Simulation summary

| Formula | Functional | Remark | Breaking Ti-O bond distance at the TS [Å] | Magnitude of the TS imaginary frequency with the slab atoms held fixed [cm⁻¹] | Total net Bader charge of the adsorbed species in the TS geometry [e] | ZPE correction to the forward barrier [eV] |
|---|---|---|---|---|---|---|
| reaction Ti(CH3CH(CH3)O)3(CH3C(CH3)O)* → Ti(CH3CH(CH3)O)3* + CH3C(CH3)O* on Si/Ti-terminated Ti5Si3(0001) | rev-vdW-DF2 | the program warned about an electronic state | 2.27 | 56 | -1.09 | -0.06 |